Relaxed structures from a DFT study of interstitial O near the interface of amorphous Al2O3 on monolayer MoS2

They can include metastable forms and reference structures, such as a clean host or a free molecule. Learned potentials proposed many of the starting structures, and made any amorphous part.

A periodic cell (Al60H8Mo16O95S32, charge -2), relaxed in HSE06+D3(BJ):
211
Lattice="12.6898 0 0 0 10.9897 0 0 0 19.6064" pbc="T T T"
S 0.479 1.575 1.628
S 3.682 1.559 1.558
S 6.855 1.558 1.567
S 10.022 1.557 1.579
S 2.083 4.303 1.572
S 5.266 4.303 1.563
S 8.437 4.305 1.572
S 11.611 4.307 1.569
S 3.689 7.048 1.555
S 0.501 7.057 1.555
S 6.853 7.051 1.572
S 10.014 7.063 1.575
S 2.1 9.796 1.568
S 5.273 9.796 1.561
S 8.438 9.8 1.577
S 11.576 9.799 1.593
Mo 2.097 0.647 3.098
Mo 5.266 0.639 3.099
Mo 8.433 0.642 3.114
Mo 11.598 0.637 3.128
Mo 0.502 3.409 3.132
Mo 3.679 3.389 3.103
Mo 6.848 3.388 3.109
Mo 10.026 3.395 3.112
Mo 2.095 6.144 3.093
Mo 5.265 6.13 3.106
Mo 8.436 6.134 3.111
Mo 11.609 6.142 3.1
Mo 0.494 8.884 3.097
Mo 3.692 8.876 3.097
Mo 6.851 8.886 3.111
Mo 10.014 8.886 3.132
S 3.685 1.554 4.628
S 6.842 1.556 4.648
S 2.102 4.328 4.643
S 5.26 4.3 4.646
S 11.604 4.331 4.642
S 3.679 7.048 4.639
S 10.024 7.047 4.65
S 0.509 7.055 4.635
S 6.848 7.051 4.647
S 2.093 9.786 4.601
S 5.263 9.801 4.643
S 0.509 1.561 4.655
S 10.015 1.565 4.654
S 8.435 4.301 4.652
S 8.425 9.805 4.663
S 11.612 9.794 4.661
H 2.284 10.651 6.528
H 8.366 7.01 6.868
H 3.351 2.364 7.294
H 9.38 2.46 7.348
O 2.371 2.633 7.289
O 11.326 3.629 7.434
O 2.371 10.846 7.469
O 4.853 2.124 7.731
O 10.501 9.172 7.74
O 11.633 6.611 7.751
O 8.548 6.922 7.809
O 0.631 8.891 7.826
O 12.399 0.672 7.884
O 9.634 1.798 7.994
O 6.694 4.624 8.041
O 3.87 4.843 8.074
O 1.067 5.37 8.072
O 5.146 10.055 8.118
Al 1.434 1.328 8.156
Al 12 4.949 8.258
Al 0.694 7.142 8.312
O 2.712 7.618 8.263
Al 10.238 7.582 8.311
Al 11.932 9.937 8.278
Al 11.488 2.186 8.372
Al 5.291 3.684 8.41
Al 2.207 4.06 8.433
Al 2.26 9.329 8.443
O 5.667 7.184 8.525
Al 5.414 0.712 8.615
Al 7.144 6.121 8.696
Al 3.994 6.486 8.721
O 0.557 2.785 9.024
O 6.98 1.31 9.192
Al 5.703 8.842 9.21
Al 8.697 1.605 9.503
O 2.373 1.184 9.619
O 11.618 4.96 9.999
O 10.126 7.24 10.002
O 0.235 7.376 10.009
O 10.991 2.107 10.13
O 2.609 3.772 10.115
O 2.122 9.743 10.14
O 12.028 9.962 10.051
O 9.46 0.182 10.196
O 5.287 3.459 10.195
O 6.996 9.418 10.227
O 4.925 0.584 10.394
O 7.58 6.27 10.407
O 3.777 6.187 10.459
Al 1.538 2.404 10.627
O 4.67 8.684 10.64
O 8.151 2.76 10.737
Al 3.169 0.215 10.839
Al 11.289 0.375 10.882
Al 6.311 2.024 10.869
Al 0.601 8.886 10.937
Al 11.638 3.524 10.981
Al 11.587 6.568 10.972
Al 3.993 4.465 11.071
Al 8.312 10.208 11.081
O 0.252 0.966 11.394
Al 8.941 7.241 11.414
Al 3.528 7.642 11.492
Al 5.66 10.06 11.585
O 0.483 3.325 11.845
O 9.235 8.935 11.817
O 7.098 0.313 11.919
Al 6.823 5.715 11.896
O 1.878 7.99 11.956
O 2.603 1.669 12.117
Al 8.864 3.284 12.237
O 10.533 3.799 12.294
O 5.294 5.032 12.333
O 10.248 6.416 12.272
O 3.897 10.369 12.257
O 12.606 5.831 12.422
O 12.138 8.419 12.353
O 10.673 10.903 12.511
O 5.922 2.377 12.605
O 2.93 4.32 12.558
O 7.696 4.438 12.794
O 7.731 6.906 12.83
Al 0.785 1.588 12.95
O 6.202 9.151 13.03
O 4.102 7.197 13.134
Al 10.603 9.172 13.093
Al 1.027 4.487 13.162
O 8.825 1.879 13.266
Al 0.854 7.334 13.28
Al 11.024 5.296 13.41
Al 7.066 1.319 13.608
Al 3.222 2.753 13.575
Al 10.284 1.069 13.745
Al 3.13 10.892 13.698
Al 6.065 3.872 13.756
O 1.385 0.089 13.859
Al 3.573 5.598 13.855
O 1.763 5.873 14.019
Al 4.91 8.5 13.988
O 11.959 1.593 14.053
O 1.485 2.888 14.125
Al 8.097 5.853 14.221
O 9.265 8.888 14.367
O 3.815 1.305 14.473
O 4.328 3.899 14.484
O 12.199 4.367 14.481
O 9.618 4.919 14.501
O 1.303 8.328 14.723
Al 7.451 9.219 14.657
O 3.682 9.57 14.716
O 11.616 9.667 14.725
O 6.9 10.963 14.75
O 6.853 2.654 14.839
O 6.541 5.313 14.838
O 11.626 6.825 14.85
Al 0.103 10.925 15.058
O 9.79 0.411 15.248
O 5.997 8.259 15.325
Al 12.453 2.781 15.442
O 3.76 5.962 15.623
Al 12.498 8.301 15.782
O 8.425 6.638 15.854
Al 12.452 5.484 16.004
Al 10.141 6.935 16.02
Al 2.451 9.275 15.954
Al 9.864 9.722 15.965
Al 3.976 1.287 16.241
O 10.627 2.766 16.243
Al 9.716 4.273 16.177
O 0.305 1.251 16.254
Al 4.173 4.366 16.35
O 8.115 9.657 16.435
O 0.777 9.805 16.503
Al 6.93 0.011 16.602
Al 6.852 2.749 16.605
O 3.246 2.836 16.625
Al 6.908 5.525 16.623
Al 9.717 1.33 16.724
O 0.48 3.953 16.674
O 0.773 6.791 16.721
O 10.836 8.372 16.721
O 5.61 1.292 16.832
O 10.819 5.483 16.835
Al 2.542 6.533 16.794
O 2.892 0.016 16.863
O 8.141 4.139 16.889
Al 5.322 8.088 16.949
O 5.729 4.089 17.042
O 3.39 8.116 17.009
O 8.022 1.435 17.137
Al 1.247 0.415 17.507
Al 1.926 3.537 17.527
O 5.72 9.77 17.539
O 6.081 6.716 17.595
O 10.398 10.956 17.591
O 2.822 5.035 17.723
H 4.963 10.257 17.875
H 11.215 10.892 18.098
O 1.613 2.06 18.477
H 0.207 9.863 18.826
O 0.361 10.804 18.903
H 1.041 2.032 19.253

A periodic cell (Al60H8Mo16O95S32, charge +2), relaxed in HSE06+D3(BJ):
211
Lattice="12.6898 0 0 0 10.9897 0 0 0 19.6064" pbc="T T T"
S 3.819 1.44 1.641
S 5.407 4.176 1.645
S 0.646 6.918 1.633
S 3.827 6.917 1.628
S 6.995 6.927 1.642
S 10.16 6.933 1.647
S 2.238 9.674 1.637
S 5.413 9.681 1.637
S 8.58 9.684 1.649
S 0.629 1.444 1.71
S 6.994 1.439 1.653
S 10.163 1.434 1.664
S 2.233 4.183 1.67
S 8.58 4.177 1.657
S 11.754 4.176 1.656
S 11.728 9.68 1.655
Mo 2.238 0.516 3.176
Mo 5.4 0.522 3.178
Mo 8.572 0.519 3.191
Mo 11.742 0.508 3.201
Mo 0.648 3.28 3.219
Mo 3.822 3.267 3.187
Mo 6.987 3.27 3.188
Mo 10.167 3.269 3.196
Mo 2.239 6.02 3.173
Mo 5.404 6.008 3.171
Mo 8.577 6.012 3.179
Mo 11.748 6.015 3.177
Mo 3.832 8.747 3.159
Mo 0.635 8.752 3.157
Mo 6.993 8.767 3.172
Mo 10.157 8.763 3.188
S 0.653 1.427 4.718
S 3.82 1.429 4.704
S 6.981 1.437 4.72
S 10.16 1.432 4.721
S 2.251 4.206 4.717
S 5.405 4.186 4.716
S 8.574 4.186 4.721
S 11.745 4.199 4.703
S 0.651 6.934 4.697
S 3.829 6.928 4.704
S 6.985 6.934 4.699
S 10.164 6.932 4.704
S 2.236 9.641 4.656
S 5.404 9.674 4.702
S 8.572 9.675 4.72
S 11.753 9.656 4.712
H 1.788 10.62 6.605
H 8.237 7.014 6.785
H 3.233 2.308 7.344
O 2.244 2.601 7.33
H 9.248 2.579 7.426
O 11.309 3.558 7.366
O 2.255 10.887 7.4
O 10.515 9.165 7.581
O 11.582 6.607 7.651
O 8.462 6.894 7.712
O 12.332 0.666 7.786
O 4.644 2.015 7.774
O 0.711 8.908 7.752
O 9.476 1.846 8.006
O 6.576 4.547 8.007
O 1.001 5.347 8.026
O 3.785 4.759 8.067
Al 11.94 4.947 8.145
O 2.683 7.507 8.057
Al 1.334 1.293 8.207
Al 10.176 7.586 8.174
Al 11.969 9.891 8.159
Al 11.379 2.106 8.318
Al 0.733 7.168 8.254
Al 2.559 9.296 8.308
O 4.535 9.858 8.336
Al 5.177 3.59 8.416
Al 2.11 4.038 8.437
O 5.552 7.125 8.541
Al 7.054 6.071 8.61
Al 5.055 0.583 8.722
Al 3.886 6.404 8.686
O 6.699 1.133 9.148
O 0.487 2.764 9.118
Al 5.497 8.721 9.344
Al 8.399 1.482 9.386
O 2.22 1.036 9.707
O 11.504 4.904 9.869
O 10.039 7.302 9.877
O 0.179 7.387 9.942
O 11.948 9.975 9.931
O 9.259 0.128 10.131
O 11.025 1.92 10.096
O 2.545 3.797 10.132
O 2.325 9.354 10.052
O 6.874 9.394 10.123
O 5.139 3.39 10.196
O 7.534 6.234 10.299
O 3.583 6.229 10.441
O 4.704 0.466 10.507
O 7.937 2.644 10.63
Al 1.613 2.417 10.659
Al 11.017 0.23 10.762
Al 11.639 3.425 10.794
Al 11.47 6.544 10.769
Al 6.094 1.937 10.878
O 4.694 8.56 10.897
Al 0.555 8.938 10.892
Al 2.885 10.919 10.938
Al 8.12 10.162 11.048
Al 3.897 4.532 11.084
Al 8.852 7.221 11.291
O 0.249 0.74 11.532
Al 3.312 7.664 11.539
O 1.095 10.586 11.64
Al 5.505 10.03 11.709
O 0.379 3.166 11.84
Al 6.747 5.705 11.775
O 9.086 8.921 11.806
O 6.942 0.265 11.923
Al 8.714 3.199 12.077
O 10.422 3.634 12.069
O 10.149 6.31 12.081
O 1.656 7.956 12.11
O 2.532 1.783 12.206
O 5.227 5.047 12.233
O 12.48 5.709 12.219
O 11.905 8.372 12.213
O 3.772 10.296 12.435
O 10.588 10.884 12.474
O 5.792 2.358 12.618
O 2.759 4.484 12.604
O 7.606 4.408 12.681
O 7.652 6.892 12.713
Al 0.774 1.65 13.043
Al 10.475 9.147 12.993
Al 0.905 4.485 13.095
Al 10.834 5.051 13.108
Al 0.365 7.208 13.091
O 8.739 1.851 13.18
O 6.128 9.141 13.165
O 3.9 7.23 13.263
Al 6.99 1.346 13.608
Al 3.144 2.826 13.611
Al 10.254 1.118 13.678
Al 6 3.916 13.664
Al 3.096 10.958 13.869
O 1.398 0.255 14.036
Al 3.267 5.717 13.977
O 11.924 1.646 14.081
Al 8.004 5.844 14.095
O 1.438 5.955 14.124
Al 4.78 8.519 14.098
O 1.411 2.998 14.177
O 12.073 4.425 14.298
O 9.533 4.928 14.312
O 4.255 4.017 14.437
O 9.395 8.726 14.436
O 3.745 1.424 14.626
O 11.982 7.227 14.621
Al 7.348 9.242 14.712
O 6.847 0.021 14.773
O 6.796 2.723 14.802
O 6.456 5.354 14.789
O 3.552 9.607 14.934
O 11.662 9.826 14.862
Al 0.139 0.075 15.189
O 9.722 0.508 15.19
Al 12.458 2.941 15.414
O 5.898 8.333 15.441
Al 12.649 5.74 15.635
O 8.364 6.679 15.705
Al 10.036 7.219 15.715
O 3.522 5.962 15.794
Al 12.44 8.466 15.946
Al 9.803 4.462 16.029
Al 9.922 9.866 15.969
O 10.683 2.926 16.211
Al 4.355 4.451 16.19
O 0.328 1.417 16.345
O 0.999 9.752 16.33
Al 4.011 1.563 16.38
O 10.916 5.776 16.385
O 8.142 9.717 16.374
O 0.563 4.223 16.483
Al 2.761 9.647 16.494
Al 6.979 0.127 16.603
Al 9.758 1.488 16.642
Al 6.938 2.866 16.565
Al 7 5.627 16.573
O 0.869 7.111 16.567
O 10.8 8.445 16.731
O 3.278 3.143 16.786
O 8.239 4.247 16.785
O 5.656 1.425 16.883
O 5.817 4.199 17.031
O 8.076 1.54 17.106
Al 2.532 6.724 17.087
Al 5.458 8.187 17.13
O 2.925 0.334 17.17
O 3.527 8.256 17.306
O 10.472 0.092 17.461
Al 1.891 3.945 17.578
Al 1.285 0.894 17.701
O 6.22 6.774 17.651
O 5.861 9.893 17.653
H 11.178 10.973 18.102
O 2.474 5.422 18.22
H 5.24 10.389 18.188
O 1.48 2.487 18.578
H 0.412 9.98 18.688
O 0.446 10.918 18.872
H 0.914 2.549 19.352

A periodic cell (Al120H16Mo32O189S64, charge +1, net moment 1 μB), relaxed in HSE06+D3(BJ):
421
Lattice="12.6898 10.9897 0 -12.6898 10.9897 0 0 0 19.6064" pbc="T T T"
S -4.29 4.454 1.585
S -1.113 4.454 1.59
S 2.045 4.453 1.61
S -5.876 7.2 1.585
S -2.713 7.208 1.582
S 0.469 7.197 1.568
S 3.648 7.19 1.575
S 6.811 7.202 1.585
S -10.622 9.948 1.595
S -7.456 9.95 1.58
S -4.294 9.949 1.582
S -1.151 9.949 1.591
S 2.065 9.943 1.582
S 5.235 9.948 1.576
S 8.398 9.952 1.588
S -9.047 12.704 1.584
S -5.879 12.701 1.579
S -2.709 12.7 1.583
S 0.443 12.717 1.634
S 3.645 12.704 1.572
S 6.815 12.701 1.582
S 9.984 12.699 1.598
S -7.467 15.443 1.582
S -4.294 15.447 1.577
S 2.047 15.445 1.596
S 5.226 15.443 1.578
S -1.113 15.45 1.574
S -2.714 18.206 1.579
S 0.471 18.198 1.565
S 3.651 18.185 1.573
S -1.148 20.944 1.605
S 0.444 1.728 1.652
Mo -2.704 3.549 3.13
Mo 3.641 3.541 3.13
Mo -4.292 6.284 3.12
Mo -1.118 6.294 3.112
Mo 2.057 6.293 3.119
Mo 5.225 6.28 3.123
Mo -9.034 9.022 3.115
Mo -5.873 9.036 3.122
Mo -2.715 9.037 3.131
Mo 0.451 9.029 3.102
Mo 3.654 9.021 3.109
Mo 6.816 9.037 3.123
Mo 9.976 9.038 3.137
Mo -10.629 11.79 3.124
Mo -7.463 11.783 3.118
Mo -4.297 11.782 3.117
Mo -1.132 11.777 3.129
Mo 2.058 11.79 3.108
Mo 5.224 11.783 3.113
Mo 8.391 11.782 3.127
Mo 11.559 11.778 3.147
Mo -5.878 14.531 3.121
Mo -2.703 14.541 3.115
Mo 3.639 14.53 3.12
Mo 6.809 14.53 3.123
Mo 0.463 14.55 3.144
Mo -4.291 17.275 3.116
Mo -1.117 17.286 3.102
Mo 2.058 17.283 3.11
Mo 5.226 17.269 3.12
Mo 0.455 20.021 3.114
Mo 0.463 3.56 3.163
S 0.467 7.21 4.65
S -10.635 9.933 4.62
S 2.047 9.934 4.601
S -2.712 12.709 4.648
S 3.64 12.692 4.643
S -1.126 15.479 4.644
S 0.469 18.191 4.647
S 0.469 1.709 4.679
S -4.295 4.455 4.665
S -1.129 4.49 4.661
S 2.065 4.476 4.676
S -5.878 7.201 4.658
S -2.703 7.204 4.654
S 3.643 7.202 4.659
S 6.814 7.201 4.658
S -1.118 9.945 4.661
S -7.46 9.951 4.657
S -4.295 9.956 4.668
S 5.224 9.952 4.654
S 8.39 9.953 4.673
S -9.042 12.694 4.655
S -5.879 12.699 4.659
S 0.466 12.699 4.66
S 6.802 12.698 4.662
S 9.973 12.706 4.666
S -7.46 15.442 4.664
S -4.288 15.444 4.659
S 5.222 15.44 4.661
S 2.061 15.463 4.663
S -2.7 18.188 4.652
S 3.643 18.185 4.656
S -1.117 20.931 4.67
H 1.957 10.634 6.581
H -10.557 10.776 6.584
H -4.363 6.952 6.774
H -4.374 17.985 6.768
H -3.685 12.929 7.064
H 9.156 13.175 7.193
H 3.167 13.302 7.311
O -1.338 14.482 7.323
O -1.283 3.444 7.407
H -9.439 13.274 7.413
O 2.199 13.607 7.351
O 2.273 2.591 7.454
O -10.369 10.911 7.522
O 2.229 10.89 7.471
O -2.125 20.126 7.644
O -1.043 6.538 7.696
O -4.171 6.846 7.713
O -2.147 9.103 7.658
O -1.049 17.547 7.666
O -4.179 17.891 7.708
O -0.308 0.624 7.839
O -0.38 11.612 7.835
O -7.972 13.01 7.819
O 4.649 13.025 7.762
O 0.768 19.852 7.794
O 0.73 8.868 7.861
O -3.267 12.608 7.864
O 9.465 12.676 7.953
O 6.632 15.508 8.025
O -6.043 15.553 8.037
O 1.05 16.301 8.03
O 3.883 4.795 8.085
Al -0.678 4.861 8.128
O 1.074 5.315 8.053
O 3.846 15.755 8.084
Al -0.705 15.856 8.105
Al -2.463 7.513 8.187
Al -0.714 9.85 8.22
Al 1.294 12.293 8.228
Al -1.477 13.003 8.16
Al 0.76 18.097 8.245
Al -2.455 18.529 8.165
O 2.738 18.492 8.171
Al -0.657 20.834 8.159
Al 1.344 1.291 8.311
Al -1.405 1.971 8.252
Al 0.759 7.121 8.293
O 2.71 7.555 8.318
Al -10.139 9.285 8.341
Al 2.25 4.084 8.442
O -8.057 9.853 8.37
O 4.482 9.886 8.418
Al -7.419 14.583 8.422
Al 5.223 14.57 8.394
Al 2.19 15.038 8.445
Al 2.478 9.361 8.469
Al -5.567 6.037 8.608
O -7.064 7.105 8.583
O 5.609 7.148 8.568
Al -5.569 17.079 8.608
Al -7.497 11.56 8.691
Al 5.042 11.6 8.687
Al 3.962 17.383 8.724
Al 3.963 6.42 8.755
O 6.715 12.07 9.09
O -5.858 12.064 9.157
O 0.457 13.734 9.21
O 0.521 2.728 9.324
Al 8.396 12.368 9.348
Al -7.132 8.702 9.366
Al 5.471 8.734 9.351
Al -4.13 12.39 9.421
O 2.335 12.092 9.655
O -10.45 12.017 9.823
O -1.133 15.811 9.837
O -1.109 4.79 9.861
O -2.584 7.183 9.892
O -1.862 12.911 9.919
O -2.576 18.22 9.874
O 0.229 7.276 9.995
O -0.685 9.883 10.005
O 0.233 18.293 9.952
O -0.686 20.905 9.956
O -1.666 1.763 10.053
O 2.682 3.829 10.138
O -10.394 9.467 10.091
O 9.217 10.984 10.087
O 2.601 14.756 10.134
O 6.824 9.353 10.22
O 2.117 9.646 10.232
O -3.329 11.012 10.169
O -7.432 14.366 10.212
O 5.215 14.358 10.187
O -5.082 6.175 10.304
O -5.785 9.335 10.255
O -5.088 17.208 10.307
O 3.735 6.172 10.515
O -7.861 11.476 10.487
O 4.803 11.514 10.506
O 3.682 17.16 10.483
Al 1.599 13.38 10.634
O 8 13.53 10.612
O -4.669 13.563 10.643
Al 1.789 2.481 10.705
Al -0.872 3.248 10.679
Al -1.163 6.376 10.743
Al 10.914 11.074 10.703
Al -0.917 14.248 10.651
Al -1.16 17.386 10.726
Al -1.484 11.266 10.8
O -8.008 8.555 10.892
O 4.599 8.585 10.868
Al 0.555 8.82 10.891
Al -9.565 10.942 10.92
Al -6.474 12.894 10.869
Al 6.142 12.901 10.86
Al 0.582 19.804 10.877
Al 3.064 11.123 10.952
Al 4.054 4.488 11.12
Al -4.445 10.088 11.102
Al 8.133 10.067 11.098
Al 3.971 15.45 11.084
Al -3.74 7.129 11.318
Al -3.736 18.139 11.291
O 0.125 11.924 11.369
Al 3.407 7.554 11.627
Al 3.409 18.553 11.597
O 0.261 0.517 11.713
Al -7.037 9.937 11.732
Al 5.558 9.972 11.717
O -11.625 10.493 11.723
Al -5.853 5.608 11.769
O -3.506 8.817 11.848
O 9.174 8.856 11.798
O 0.484 14.235 11.819
Al -5.82 16.625 11.788
O 0.491 3.056 11.887
O -2.128 3.501 12.002
O -5.639 11.179 11.982
O 7.007 11.187 11.96
Al 8.832 14.098 12.033
O -2.129 14.508 12.016
O -2.431 6.201 12.094
O 1.745 7.899 12.111
O 2.591 12.662 12.123
Al -3.842 14.116 12.06
O -2.458 17.196 12.063
O 1.741 18.896 12.102
O -0.098 5.626 12.226
O -10.048 12.724 12.225
O -0.13 16.678 12.218
O 5.353 4.996 12.287
O -0.646 8.379 12.294
O 5.308 15.966 12.253
O -0.686 19.355 12.263
O -8.781 10.314 12.437
O 3.857 10.339 12.415
O -2.056 10.826 12.487
O 10.614 10.837 12.451
O 2.885 4.402 12.624
O -6.812 13.29 12.625
O 5.845 13.274 12.612
O 7.7 15.289 12.642
O 2.861 15.381 12.613
O -4.935 6.778 12.72
O 7.771 6.823 12.729
O -4.957 15.325 12.672
Al 0.737 12.543 12.889
Al -2.117 9.115 13.036
Al -2.131 20.102 13.024
Al 0.915 1.64 13.101
Al 1.015 4.422 13.126
Al -1.745 4.904 13.08
Al 0.455 7.135 13.105
O 6.189 9.049 13.136
Al 0.995 15.42 13.071
Al -1.737 15.922 13.06
Al 0.438 18.141 13.097
O -6.465 9.029 13.18
O -3.867 12.797 13.195
O 8.826 12.775 13.165
O 4.004 7.152 13.306
O 3.994 18.142 13.29
Al -5.604 12.257 13.616
Al 7.075 12.252 13.592
Al 3.193 13.706 13.591
Al -9.4 13.754 13.647
Al -2.368 12.042 13.688
Al 10.346 12.064 13.676
Al -6.565 14.836 13.687
Al 6.071 14.812 13.66
O 1.396 11.037 13.763
Al 3.125 10.844 13.866
Al -9.449 10.892 13.904
Al 3.386 5.627 14.014
O -11.163 11.171 14.009
Al 3.373 16.6 13.98
O -0.654 1.577 14.067
Al -4.574 5.706 14.077
O 1.556 5.884 14.13
Al -7.783 8.411 14.141
Al 4.906 8.432 14.133
O -0.694 12.545 14.064
O 1.469 13.854 14.111
Al -4.541 16.744 14.089
O 1.54 16.878 14.108
O 1.552 2.946 14.214
O -0.505 4.333 14.303
O -3.059 4.757 14.277
O -0.506 15.338 14.282
O -3.024 15.812 14.297
O 9.451 8.704 14.426
O 4.326 14.885 14.448
O 4.374 3.959 14.478
O -3.225 8.641 14.46
O -0.597 7.142 14.633
O 3.731 12.301 14.634
O -0.632 18.132 14.634
Al -5.215 9.161 14.741
Al 7.495 9.162 14.726
O -8.829 12.347 14.665
O -5.75 10.923 14.79
O 6.956 10.917 14.762
O -5.8 13.626 14.814
O 6.879 13.617 14.784
O 6.555 16.242 14.766
O -6.089 16.268 14.788
O -0.935 20.74 14.828
O -9.003 9.53 14.94
O 3.66 9.52 14.916
O -0.981 9.745 14.851
Al 0.248 10.954 15.072
Al -12.424 10.957 15.176
O -2.906 11.421 15.191
O 9.823 11.435 15.181
Al -0.148 2.859 15.447
Al -0.096 13.823 15.36
O -6.664 8.249 15.471
O 6.033 8.27 15.454
Al 0.068 16.626 15.629
Al 0.046 5.66 15.661
O -4.21 6.54 15.682
Al -2.567 7.146 15.722
O -4.18 17.586 15.691
Al -2.506 18.095 15.733
O 3.64 5.9 15.804
O 3.636 16.868 15.772
Al -0.151 8.384 15.949
Al -2.806 4.369 16.016
Al -2.66 9.801 15.997
Al 10.021 9.799 15.982
Al -2.757 15.339 16.016
Al -0.139 19.365 15.951
O 1.143 9.633 16.148
O -1.91 2.838 16.22
O 0.498 12.286 16.234
O -1.879 13.808 16.202
Al 4.414 15.335 16.21
O 1.133 20.624 16.23
O 0.443 1.326 16.315
Al 4.443 4.383 16.253
O -1.693 5.684 16.363
O -4.444 9.637 16.4
O 8.248 9.647 16.392
Al 4.079 12.441 16.382
Al -8.575 12.468 16.429
O 0.686 15.106 16.444
O -1.651 16.652 16.398
O 0.653 4.142 16.503
Al 2.87 9.548 16.485
Al -9.812 9.559 16.502
Al 7.018 13.752 16.549
Al -5.605 5.512 16.557
O 0.96 7.017 16.593
Al -5.61 11.031 16.628
Al 7.065 11.025 16.604
Al -5.641 13.766 16.577
Al -5.562 16.522 16.566
O 0.972 17.997 16.558
O -1.788 8.356 16.731
Al -2.82 12.385 16.655
Al 9.85 12.387 16.657
O -1.781 19.356 16.714
O 3.375 3.057 16.805
O -4.368 4.135 16.762
O 5.737 12.316 16.841
O 3.357 14.016 16.787
O -4.328 15.143 16.762
O -6.925 12.333 16.904
O -6.754 15.105 17.029
O 5.9 15.085 17.005
Al 2.633 6.649 17.095
Al 5.577 8.097 17.144
O -4.506 12.444 17.117
O 8.161 12.436 17.096
Al 2.64 17.621 17.071
Al -7.12 8.086 17.158
O -9.688 11.235 17.177
O 3.003 11.209 17.174
O -9.057 8.157 17.292
O 3.638 8.167 17.293
O -2.101 10.983 17.444
O 10.58 10.985 17.44
Al 1.983 3.86 17.607
O -6.37 6.657 17.632
O 6.337 6.676 17.624
Al 1.976 14.827 17.588
O -6.736 9.791 17.666
O 5.958 9.799 17.656
Al -11.323 11.823 17.709
Al 1.36 11.801 17.662
H -1.343 10.838 18.035
H 11.324 10.851 18.049
O 2.63 5.327 18.188
O 2.621 16.298 18.163
H -7.187 10.2 18.407
H 5.472 10.222 18.367
O 1.538 13.373 18.539
O 1.568 2.407 18.572
O 0.35 10.835 18.654
O -12.332 10.868 18.712
H 0.643 10.127 19.223
H 0.636 21.086 19.198
H 1.071 2.417 19.406
H 1.039 13.375 19.372
